Simulation summary

transition-state theory on ωB97M-V//r²SCAN+rVV10 gives the reaction OH* + BuSH → SBu* + H2O (BuSH = butanethiol) on β-Si3N4(0001) with 6.0 OH and 6.0 NH per nm² (1.50 nm² cell, gas at 10 Pa) (remark: r2SCAN+rVV10 missed its lab check on sticking probabilities; the slab has a lower form) a k_B T² d ln k/dT for the reaction from the adsorbed state at 250 °C of 2.58 eV, a log k (base 10, k in s⁻¹) for the surface reaction from the adsorbed state at 250 °C of -13.8, a base-10 logarithm of the reverse rate coefficient in s⁻¹ at 250 °C of -3.7 and a log10 of the reaction probability at 250 °C of -25.7.
transition-state theory on r²SCAN+rVV10 gives the reaction [C2H3O2]* + TiCl4 → Cl* + [C2H3O2]TiCl3* at a full inhibitor layer of acetic acid (bound by AcOH → C2H3O2* + ½ H2; 7.6 per nm²) on bare Ru(0001) (1.57 nm² cell, gas at 10 Pa) (remark: not checked against measurements; the adsorbed precursor is ionized, so this holds only at about one per cell; with estimated vibrations) a k_B T² d ln k/dT for the reaction from the adsorbed state at 250 °C of 1.85 eV, a lg(A/s⁻¹) for the forward reaction of the adsorbed reactant, T = 250 °C of 11.7 and a log k (base 10, k in s⁻¹) for the surface reaction from the adsorbed state at 250 °C of -6.1.